Computed values

When a hexagonal Y<sub>3</sub>PtAl<sub>3</sub>Si<sub>2</sub>(10-10) slab in P-62m (11.8 Å film) is calculated with DFT (LDA), the work function is 3.19 eV.